Simulation summary

palladium silicide (Pd2Si) [Fm-3m, No. 225] was studied in optB86b-vdW, where its E_f equals -0.58 eV atom⁻¹. When Pd2Si (P-62m) is measured, the formation enthalpy is -240.2 kJ/mol.
Within MACE-MPA-0 (machine-learned potential), RuBe4Ge [F-43m, No. 216] (remark: without LO-TO splitting) is found to have a highest phonon wavenumber at q = 0 (without LO–TO splitting) of 674 cm^-1.